compound, system, method, remark, isotropic ⁶⁹Ga hyperfine coupling [MHz], principal ⁶⁹Ga hyperfine value (smallest in size) [MHz], principal ⁶⁹Ga hyperfine value (middle in size) [MHz], principal ⁶⁹Ga hyperfine value (largest in size) [MHz]
"amorphous mixed oxide of indium, gallium and zinc in the atomic proportions 1:1:4", "Ga atom (neighbours O at 1.87, 1.89, 1.91 and 1.94 Å; nearest metal Zn at 3.16 Å; 1.93 Å from the defect) at an O vacancy (charge +1; the missing O was bonded to 2 Ga and 2 Zn; nearest metals Ga at 1.8 Å, Ga at 1.9 Å, Zn at 2.5 Å, Zn at 2.7 Å and Zn at 3.3 Å)", DFT (r2SCAN), not checked against measurements; a learned potential made the glass; it may ionize in a larger cell; this method's Ga and In couplings were 30 to 70% too small in two measured radicals; the isotropic part lacks core polarization; this form is never the stable one in HSE06, 166, 159, 159, 180
amorphous In-Ga-Zn oxide (In:Ga:Zn = 1:1:2), "Ga atom (neighbours O at 1.81, 1.83 and 1.87 Å; nearest metal Zn at 2.77 Å; 1.87 Å from the defect) with the most spin in its sphere at an O vacancy (charge +1; the missing O was bonded to 1 In, 1 Ga and 2 Zn; nearest metals Ga at 1.9 Å, Zn at 1.9 Å, In at 2.1 Å, Zn at 2.4 Å and In at 3.3 Å)", DFT (r2SCAN), not checked against measurements; a learned potential made the glass; it may ionize in a larger cell; this method's Ga and In couplings were 30 to 70% too small in two measured radicals; the isotropic part lacks core polarization; this form is never the stable one in HSE06, 1004, 950, 953, 1110